Computed values

DD-r2SCANH with spin-orbit coupling gives CsGaTe2 in C2/c an excess of the least direct gap over the band gap by DD-r2SCANH of 0.35 eV.